DFT results

## tetragonal ZrVGe in I4/mmm, no. 139
r2SCAN meta-GGA results
shear modulus: 85 GPa
Young's modulus: 210 GPa

## orthorhombic NaCaSi2 in Cmcm, no. 63
r2SCAN meta-GGA results
shear modulus: 23 GPa
Young's modulus: 57 GPa